formula, symmetry, system, method, remark, result, expt.
tetragonal AgAuSr2, P4/mmm, -, TM, -, "near-Fermi-level density of states (DOS, window half-width ≈ 0.2 eV) 0.725 states/eV per atom; mean carrier speed at the Fermi energy 5.218 10⁵ m/s", -
trigonal BeS, P-3m1, (0001) in-plane biaxial strain of -1%, HSE06+D3, -, calculated electronic band gap 4.63 eV, unstrained BeS (F-43m): band gap 5.5 eV
KSr2InBr6, R3, -, r²SCAN, -, "lowest zone-center optical phonon frequency (negative if imaginary) 40.25 cm⁻¹; relative permittivity εr (electronic contribution, averaged over directions) 2.971; directionally averaged long-wavelength refractive index 1.724; ne − no -0.026", -
trigonal La3As2Bi, P-3m1, -, HSEsol, without LO-TO splitting, highest-frequency Γ mode without LO–TO splitting 178 cm⁻¹, -